Task: estimate the transition-state theory on optB88-vdW//r2SCAN+rVV10 result for HfCl4 adsorbed on a full inhibitor layer of butylphosphonic acid (bound by BuPO3H2 + OH* → PC4H10O3* + H2O; 3.4 per nm²) on amorphous SiO2 with 4.1 OH per nm² (1.45 nm² cell) (remark: not checked against measurements; one patch of a glass that a learned potential made; the slab has a lower form; with estimated vibrations).
Answer: Arrhenius E_des for intact molecular desorption at 250 °C 1.90 eV, decadic logarithm of the molecular desorption rate constant in s⁻¹ at 150 °C -5.5, decadic logarithm of the molecular desorption rate constant in s⁻¹ at 250 °C -1.2 and decadic logarithm of the molecular desorption rate constant in s⁻¹ at 350 °C 1.8